formula & case & functional & remark & result \\
\hline
amorphous HfO2 with 6.7 OH per nm² & reaction O-H* + PH2(tBu) → O-PH(tBu)* + H2 (PH2(tBu) = (tert-butyl)phosphine), 1.19 nm² cell & HSE06-D3(BJ)//r2SCAN+rVV10 & not checked against measurements; one patch of a glass that a learned potential made; other bonds change too & reaction energy (from the separated reactants to the separated products) 0.24 eV \\
the reaction CH3CH2OH* → CH3CH2O* + H* on Ru(0001) precovered with 1.9 (EtCp) per nm² & 1.59 nm² cell & RPBE//rev-vdW-DF2 & not checked against measurements & reaction energy (each species adsorbed separately) -0.88 eV \\
formation of cyclo[C(CHCH₂)CCHCHCH]* and H* from cyclo[C(CHCH₂)CHCHCHCH]* on the Si termination of IrSi(011) (lattice constants b < a < c) & - & optB88-vdW//rev-vdW-DF2 & not checked against measurements & reaction energy (each species adsorbed separately) 0.18 eV \\
amorphous Si₃N₄ with surface concentrations [F] = 4.3 nm⁻² and [NH] = 4.3 nm⁻² & etch step (*N)2SiF2 + HF(g) + NH3(g) → (*N)SiF3 + *NH + NH3(g) (HF breaking the Si-N back bond, with NH3 as the proton's relay; once the site has reacted with 1 HF), at the Si atom initially bonded to two F (1.58, 1.58 Å) and two N (1.72, 1.74 Å), 1.72 Å bond cleaved, 1.16 nm² surface cell & rev-vdW-DF2//r2SCAN+rVV10 & not checked against measurements; its edge-sharing tetrahedra may be unusually reactive; one patch of a glass that a learned potential made; one site of one small amorphous model; the surface is metastable, as it has a lower form & reaction energy (from the separated reactants to the separated products) -0.90 eV; reaction energy (from the separated reactants to the adsorbed products, before desorption) -1.32 eV \\
bare Mo(110) & reaction Ru(EtCp)2 → Ru(EtCp)* + EtCp* (Ru(EtCp)2 = bis(ethylcyclopentadienyl)ruthenium) at a full inhibitor layer of ethanol (bound by EtOH → C2H5O* + ½ H2; 5.9 per nm²), less one molecule per cell,, 1.54 nm² cell & rev-vdW-DF2//r2SCAN+rVV10 & not checked against measurements; a product has no bond to the surface, and might desorb; the reference layer relaxed to a lower form & reaction energy (from the separated reactants to the adsorbed products) 0.83 eV \\
methylated a-SiO₂ representing SiOCH, with surface densities of 2.8 nm⁻² for Si-CH₃ and 1.4 nm⁻² for OH & reaction [C4H10O3Si]H* + Ru(EtCp)2 → [C4H10O3Si]Ru(EtCp)* + EtCpH (Ru(EtCp)2 = bis(ethylcyclopentadienyl)ruthenium) at a full inhibitor layer of butyltrihydroxysilane (bound by Si(nBu)(OH)3 → SiC4H11O3* + H*; 2.8 per nm²), less one molecule per cell,, in-plane cell area 1.45 nm² & rev-vdW-DF2//r2SCAN+rVV10 & not checked against measurements; one patch of a glass that a learned potential made; the slab may have a lower form & reaction energy (from the separated reactants to the adsorbed products) 0.46 eV \\
Cl-passivated Si(100)-2×1 with each dimer atom bonded to one Cl & reaction SiH3Me → SiH2Me* + H* (opening one of the surface's Si-Si bonds; SiH3Me = methylsilane), in-plane cell area 1.18 nm² & optB88-vdW//r2SCAN+rVV10 & not checked against measurements & reaction energy (from the separated reactants to the adsorbed products) 0.66 eV \\
CH₃NCH* dissociation to CH₃N* + CH* on CoSi₂(111)-Si & - & rev-vdW-DF2 & not checked against measurements & reaction energy (each species adsorbed separately) 1.09 eV \\
surface reaction CH₃C(O)NCH(ads) + O(ads) → CH₃C(O)NC(ads) + OH(ads) on Rh(111) & - & r2SCAN+rVV10//rev-vdW-DF2 & not checked against measurements; the slab's lower magnetic state isn't used & reaction energy (each species adsorbed separately) -0.09 eV \\
step MoO₂Br₂* + H* → MoO₂Br* + HBr* on the Si-terminated (112) facet of the tetragonal phase of MoSi₂ & - & rev-vdW-DF2 & this method puts whole depositions too far uphill; the surface itself rearranges & reaction energy (each species adsorbed separately) 0.71 eV \\
amorphous Al₂O₃ with 7.2×10¹⁴ OH/cm² & reaction Mo(CO)6 → Mo(CO)5* + CO at a full inhibitor layer of (dimethylamino)dimethyl(octyl)silane (bound by SiMe2(nOct)(NMe2) + H* → SiC10H23* + C2H7N; 2.7 per nm²), less one molecule per cell,, in-plane cell area 1.11 nm² & ωB97M-V//r2SCAN+rVV10 & not checked against measurements; one patch of a glass that a learned potential made; the slab has a lower form & reaction energy (from the separated reactants to the adsorbed products) 0.38 eV \\
hydroxylated monoclinic ZrO2(-111), with 4.5 bridging OH per nm² & reaction O-H* + Hf(NMe2)4 → O-Hf(NMe2)3* + HNMe2 (Hf(NMe2)4 = tetrakis(dimethylamido)hafnium) at a full inhibitor layer of acetylacetone (enol) (bound by Hacac + OH* → C5H7O2* + H2O; 3.0 per nm²), 1.33 nm² cell & r2SCAN+rVV10 & not checked against measurements & reaction energy (from the separated reactants to the adsorbed products) 1.92 eV \\
the reaction ZrI2* + H* → ZrI* + HI* on Si-terminated ZrSi2(021) (axes c < a < b) & - & rev-vdW-DF2 & this method puts whole depositions too far uphill & reaction energy (each species adsorbed separately) 2.03 eV \\
bare W(110) & reaction C2F3O* → CF3* + CO* at a full inhibitor layer of CF3COOH (bound by CF3COOH → C2OF3* + O* + ½ H2; 3.4 per nm²), 1.48 nm² cell & optB88-vdW//r2SCAN+rVV10 & r2SCAN+rVV10 missed its lab check on layers' densities and losses; the products may lie far above their lowest places & reaction energy (to the adsorbed products) 1.10 eV \\
reaction Ni(Me-amd)* → Ni(CH3NC(CH3)NCH2)* + H* on Ni/Si-terminated NiSi(111) & Me-amd: N,N'-dimethylacetamidinate & r2SCAN+rVV10//rev-vdW-DF2 & this method puts whole depositions too far uphill & reaction energy (each species adsorbed separately) -0.54 eV \\
H-terminated Si(001)-(2×1) apart from the reaction site, with one subsurface C atom directly below the reaction site & reaction Cl* + H* → HCl(g) (recombinative desorption) at the two atoms of one dimer (Si-Cl and Si-H), in-plane supercell area 2.36 nm² & r2SCAN+rVV10 & not checked against measurements & reaction energy (to the separated products) 3.16 eV; reaction energy (to the adsorbed products, before desorption) 2.87 eV; desorption energy of the gaseous product 0.29 eV \\
the reaction cyclo[C(CH2CH3)(O)CHCHCHCH]* + O* → cyclo[C(CH2CH3)(O)CHCCHCH]* + OH* on Ir(211) & - & rev-vdW-DF2 & not checked against measurements & reaction energy (each species adsorbed separately) 0.69 eV \\
dissociation of adsorbed CCHCHCHC into adsorbed CCHCHCC and H on Cu(111) & - & RPBE//rev-vdW-DF2 & not checked against measurements & reaction energy (each species adsorbed separately) 0.75 eV \\